DFT results

r2SCAN+rVV10 predicts that the (100) surface of MgCoGe (P4/nmm) (13.4 Å thin film) has a surface energy of 1.7 J/m².

r²SCAN gives the (100) surface of CaZnP (C2/m) (9.6 Å thin film) a surface energy of 1.1 J/m².

r²SCAN predicts that the (311) surface of L12 FePd3 (Pm-3m) (3.5 Å film) has a mean distance to the nearest neighbour of 2.509 Å, a distance between the film's outermost nuclei of 2.431 Å and a shortest distance between two atoms of 2.453 Å.

DD-RSH-CAM gives scheelite HfGeO₄ a calculated widest gap near the Fermi level of 7.763 eV and a calculated gap between filled and empty levels of 7.763 eV.